Computed values

Compound; System; Functional; Remark; Result
hydroxylated w-ZnO(0001) with a bridging OH coverage of 5.6 nm⁻²; "surface O atom (bonded to Zn, and to Sn of the adsorbate; 0.5 Å above the adsorbate-free surface's top heavy atom) beside the adsorbed product of the step O-H* + SnBr4 → O-SnBr3* + HBr, surface concentration Γ = 0.92 nm⁻²"; r2SCAN ΔSCF on r2SCAN+rVV10 geometries; "its lab check passed, but had no case like this; the slab has an unscreened polarization field; the product may have lower forms"; final-state (screening) contribution to the O 1s binding energy shift from the substrate line -0.09 eV
a-Hf0.5Zr0.5O2 on a-SiO2; "O atom (bonded to 1 H at 0.96 Å, 1 Si at 1.68 Å and 1 Hf at 2.24 Å; bonded to the added H; 1.6 Å into the amorphous SiO2 from the interface) at interstitial H (charge +1; 2.0 Å into the amorphous SiO2 from the interface) in a stack"; PBEsol ΔSCF on HSE06 geometries; "atoms' shifts narrowly missed their lab check; one small model of the interface"; core-hole screening contribution to the O 1s shift with respect to the same atom in the absence of the defect 0.84 eV